At the r2SCAN+SOC level, a neutral indium vacancy (VIn) in Pt5InGe (P4/mmm, tetragonal) (28-atom supercell) shows a density of states within about 0.4 eV of the Fermi level of 0.624 states/eV per atom. According to PBEsol, ZrPt5Zn4 (P4/mmm, tetragonal) has an elastic constant C33 of 251.2 GPa, an elastic constant C44 of 98.89 GPa, a Poisson's ratio (Hill average) of 0.329, a longitudinal speed of sound in a polycrystal of 4.468 km/s, a transverse speed of sound in a polycrystal of 2.256 km/s and an elastic Debye temperature of 307.9 K. According to r²SCAN, the (11-20) surface of CoNiCu2 (R-3m, rhombohedral) (d_slab = 7.4 Å) has a work function of 4.38 eV. At the r²SCAN level, Ba4Cu2O4IClBr2 (Amm2) shows a density of states within about 0.4 eV of the Fermi level of 0.145 states/eV per atom and an energy of mixing from Ba2CuO2ClBr and Ba2CuO2IBr in the I4mm structure of 6.193 meV/atom.